[DFT-r2SCAN] WMo2 [Cmmm]: formation energy per atom = 0.00 eV atom⁻¹
[DFT-r2SCAN] monoclinic Sc4SiSe2S [P2/m]: formation energy per atom = -1.68 eV atom⁻¹
[DFT-r2SCAN] trigonal ULi4K2O6 [P-3m1]: formation energy per atom = -2.31 eV atom⁻¹
[DFT-r2SCAN] orthorhombic GaSe2H [Pna21]: formation energy per atom = -0.43 eV atom⁻¹
[DFT-r2SCAN] orthorhombic BiHf5 [Cmmm]: formation energy per atom = -0.06 eV atom⁻¹
[DFT-r2SCAN] monoclinic Zr2ScK3S6 [C2/m]: formation energy per atom = -1.84 eV atom⁻¹
[r2SCAN+rVV10] monoclinic HfBr2Cl6 [C2/c]: formation energy per atom = -1.22 eV atom⁻¹
[DFT-r2SCAN] Mg4Pt2In3 [C2/m]: formation energy per atom = -0.52 eV atom⁻¹